DFT results

1. Nb3VMo4 (P4/mmm): PET-OMat-S (machine-learned potential) shear modulus (Hill average) 50.90 GPa, Young's modulus (Hill average) 141.4 GPa, elastic constant C11 334.6 GPa, elastic constant C12 151.8 GPa, elastic constant C13 150.4 GPa, elastic constant C33 336.9 GPa
2. NaFeS3 (R-3): DFT (r2SCAN) shear modulus (Hill average) 11.71 GPa, Young's modulus (Hill average) 32.25 GPa, elastic constant C11 91.22 GPa, elastic constant C12 67.69 GPa, elastic constant C13 21.45 GPa, elastic constant C33 43.80 GPa
3. ordered Mg0.5Cd1.5Rh2Ge (Cm): PET-OMat-S (machine-learned potential) shear modulus (Hill average) 36.52 GPa, Young's modulus (Hill average) 97.67 GPa, highest zone-centre vibration of the computed cell 308.7 cm⁻¹, energy of mixing from Mg2Rh2Ge and Cd2Rh2Ge in the Immm structure -0.589 meV/atom, Poisson's ratio (Hill average) 0.337, longitudinal speed of sound in a polycrystal 4.198 km/s
4. ordered WSi0.25Ge1.75 (Imm2): PET-OMAD-S (machine-learned potential) shear modulus (Hill average) 142.1 GPa, Young's modulus (Hill average) 341.2 GPa, highest zone-centre vibration of the computed cell 341.4 cm⁻¹, energy of mixing from WSi2 and WGe2 in the I4/mmm structure 7.986 meV/atom, Poisson's ratio (Hill average) 0.201, longitudinal speed of sound in a polycrystal 5.633 km/s